compound; space group; method; mean on site force constant (Ca) [N/m]; mean on site force constant (Mg) [N/m]; mean on site force constant (Mn) [N/m]; mean on site force constant (O) [N/m]
Ca3MgMnO6; R-3c, no. 167; r²SCAN+U; 134; 168; 509; 182